Crystal	System	Method	Si-Sn distance (bond to the leaving group) [Å]
third intermediate in the aqueous cleavage of the Si-Sn bond of SiH3-SnH3 (a cluster model of SiGeSn) by F⁻	3 further explicit waters, etchant at 1 mol/L, associative path; at this point: with the bond broken and a new group on the center	B3LYP-D4/C-PCM	5.941
aqueous SiH3-SnH3	before any attack on the bond shown by the dash	B3LYP-D4/C-PCM	2.578